Cs3Tl2GaO6 in C2/m, No. 12, -0.75% biaxial strain in the (010) plane by HSE06 → longest Cs–neighbour distance in the first coordination sphere 3.471 angstrom, (010) out-of-plane strain 0.935 %